PBEsol predicts that ScInAg₂Se₃S (P1, #1) has a mh* (harmonic average over directions) of 0.701 m0, a Hill shear modulus of 10.15 GPa, a Young's modulus (Voigt–Reuss–Hill average) of 28.65 GPa, a ν_VRH of 0.412 and a longitudinal wave speed cL in a polycrystal of 3.621 km/s.
rSCAN predicts that ordered CdS₀.₅Se₀.₂₅Te₀.₂₅ (I4̄, #82) has a mh* (harmonic average over directions) of 0.291 m0.
r2SCAN predicts that Pb2Zn2STe3 (Pm) has a mh* (harmonic average over directions) of 0.422 m0.
rVV10 predicts that ZrSn₂Se₆ (zirconium tin selenide) (P3̄m1, #164) (remark: doubtful: the gap is so narrow that the bands may be inverted) has a mh* (harmonic average over directions) of 0.478 m0.